Computed values

crystal; space group; system; method; remark; result; measured
tetragonal NaBaLuF6; I-4, No. 82; -; r2SCAN; without LO-TO splitting; top zone-centre optical mode 499 cm-1; -
rhombohedral BaTiO3; -; -; HSE06, of the electrons alone, at long wavelengths; -; "optical birefringence 0.111; refractive index (RI) 2.186"; "BaTiO3 (P4mm): size of the birefringence 0.064 (single crystal, at 600 nm); BaTiO3 (perovskite): refractive index 2.4 (optical)"
orthorhombic PbSiTe3; Cmc21, No. 36; -; HSE06 with spin-orbit coupling; -; computed energy band gap 0.75 eV; -
hexagonal Ir2HgTe; P-6m2, No. 187; -; r2SCAN+rVV10; -; magnetic moment per atom 0.00 μB per atom; -
PbFCl-type LaSeF; P4/nmm; -; r2SCAN; -; "crystal density 6.36 g cm⁻³; energy relative to competing phases 8 meV atom⁻¹; cohesive energy E_c 5.78 eV/atom"; -
tetragonal La2HgH2; I4/mmm, No. 139; -; r2SCAN; -; "r2SCAN superconducting gap anisotropy on the Fermi surface 70 %; r2SCAN superconducting coherence length in the clean limit 516 nm; λ_L (clean limit, r2SCAN) 68 nm; λ⟨ω²⟩ (r2SCAN) 473 meV²; α²F-weighted log-average phonon energy from r2SCAN 8.4 meV; thermodynamic critical field H_c at 0 K 7 mT"; -
AlGeSe3; P-31m; temperature: 300; Boltzmann equation in PET-MAD, on a structure that the potential relaxed and DFT didn't; -; "orientationally averaged κ_ph at T = 300 K from the BTE with MLIP force constants 5.74 W/(m·K); directionally averaged lattice thermal conductivity κ_L of the isotopically pure crystal at 300 K from the phonon BTE with an ML potential 5.83 W/(m·K); average phonon broadening relative to mode frequency at 300 K from the BTE with a machine-learning force field 2.4 %; relative coherence contribution to the lattice thermal conductivity at 300 K (BTE, machine-learned potential) 3 %; relative weight of the four-phonon channel in the scattering of phonons that carry heat, from MLIP-based Boltzmann transport at 300 K 3 %; MLIP-BTE mean free path Λ_50 at 50% thermal conductivity accumulation at 300 K 61.9 nm"; -
NiB; Cmcm; -; r2SCAN; -; "r.m.s. velocity on the Fermi surface 5.47 10⁵ m/s; plasma frequency anisotropy ω_p,mid/ω_p,min 1.2"; -
orthorhombic La2SnSe4; I212121, No. 24; -; r2SCAN; -; ε_∞ 10.27; -
rhombohedral Sr2Mg17; R-3m, No. 166; -; r2SCAN; -; magnetic moment per atom 0.00 μB per atom; -
NaPtZn; P4/nmm; -; r2SCAN; -; magnetic moment per atom 0.00 μB per atom; -
orthorhombic FeSbO4; Cmmm, No. 65; -; r2SCAN; -; formation energy from the elements -1.60 eV/atom; -
hexagonal LaC6; P6/mmm, No. 191; -; r2SCAN; -; "crystal density 4.45 g cm⁻³; cohesive energy E_c 7.23 eV/atom; total DOS at the Fermi energy 0.236 per eV per atom"; -
tetragonal Cu2CdGeS4; P-42c, No. 112; -; r2SCAN; -; formation energy from the elements -0.51 eV/atom; -
hexagonal BaAgPb; P-6m2, No. 187; -; r2SCAN; -; computed energy band gap 0.00 eV; -
UV2O8; C2/m; -; derived from perturbation theory for the dielectric response (r2SCAN); -; "maximum principal value of the vanadium Born effective charge tensor 7.86 e; maximum refractive index n over all polarization directions 2.70"; -
tetragonal Pt2CuIn; I4/mmm, No. 139; -; r2SCAN; -; "crystal density 15.31 g cm⁻³; energy relative to competing phases -13 meV atom⁻¹; cohesive energy E_c 4.85 eV/atom; total DOS at the Fermi energy 0.27 per eV per atom"; -
orthorhombic Sr3NbSb3O; Pnma, No. 62; -; HSE06; -; computed energy band gap 1.27 eV; -
tetragonal K2SnI6; I4/m, No. 87; -; r2SCAN+rVV10; -; formation energy from the elements -0.97 eV/atom; -
CaHg2; P6/mmm; -; r2SCAN+rVV10; -; formation energy from the elements -0.55 eV/atom; CaHg2 (phase not stated): formation enthalpy -169 kJ/mol, or -0.584 eV/atom (298 K, Knudsen effusion mass spectrometry)
hexagonal Hf3Tc3GaGe2; P-62m, No. 189; -; r2SCAN; -; mean atomic volume 16.4 Å^3/atom; -
RbCl4; I41/amd; -; r2SCAN+rVV10; -; formation energy from the elements -0.83 eV/atom; -
SrAgSb; P63/mmc; temperature: 600, bands: hse06, carriers: electrons, doping: 19; strained cells' stresses (r2SCAN); -; longitudinal modulus M passed to AMSET 88 GPa; -
rhombohedral CdAlSbS; R3m, No. 160; -; HSE06; -; computed direct band gap 1.05 eV; -